- rutile GeO2, (100) surface, 6.7 Å film: GGA-PBE specific surface energy 0.79 J m-2
- Ag3Al intermetallic (space group Pmmn), (100) surface, 6.9 Å film: PET-OMat-S (machine-learned potential) specific surface energy 0.79 J m-2
- C16 Al2Cu, (101) surface, 9.5 Å film: GGA-PBE specific surface energy 1.13 J m-2
- zirconium copper silicide (ZrCuSi2) (space group P4/nmm), (100) surface, 7.4 Å film: CHGNet 0.3.0 (machine-learned potential) specific surface energy 1.31 J m-2
- Ga3NPAs (space group P3m1), (11-20) surface, 5.6 Å film: SevenNet-l3i5 (machine-learned potential) specific surface energy 0.43 J m-2
- Pb4Se4SnTe (space group R3m), (11-20) surface, 6.5 Å film: PET-OMat-S (machine-learned potential) specific surface energy 0.38 J m-2
- OSSn (space group P213), (001) surface, 8.6 Å film: GGA-PBE (remark: doubtful: it includes the strain energy of another functional's geometry) specific surface energy 0.41 J m-2
- 2H-CuInO2 (space group P63/mmc), (11-20) surface, 6.6 Å film: r²SCAN+D3(BJ) (remark: doubtful: it includes the strain energy of another functional's geometry) specific surface energy 1.20 J m-2
- GeIrPtSi (space group Pmn21), (100) surface, 5.4 Å film: vdW-DF2 (remark: doubtful: it includes the strain energy of another functional's geometry) specific surface energy 1.21 J m-2
- tungsten titanium oxide (WTiO4) (space group Cmmm), (010) surface, 6.9 Å film: r²SCAN specific surface energy 0.95 J m-2
- scandium gallium nitride (Sc2GaN3) (space group I4/mmm), (001) surface, 6.6 Å film: GGA-PBE (remark: doubtful: it includes the strain energy of another functional's geometry) specific surface energy 0.91 J m-2
- rocksalt BrNa (space group Fm-3m), (110) surface, 4.2 Å film: AM05 specific surface energy 0.22 J m-2; vs experiment: BrNa (Fm-3m): surface energy 0.178 J/m² ((001) face, extrapolated to 0 K, cleavage or contact angle)
- Mo3Al intermetallic (space group Immm), (010) surface, 8.8 Å film: r²SCAN (remark: doubtful: it includes the strain energy of another functional's geometry) specific surface energy 2.57 J m-2
- molybdenum arsenide (MoAs2) (space group C2/m), (100) surface, 15.8 Å film: PET-OMAD-S (machine-learned potential) specific surface energy 1.28 J m-2
- AgCuSn (space group I4/mmm), (001) surface, 18.9 Å film: LDA (remark: doubtful: it includes the strain energy of another functional's geometry) specific surface energy 0.72 J m-2
- scheelite-type AsBiO4, (001) surface, 5.9 Å film: GGA-PBE specific surface energy 0.41 J m-2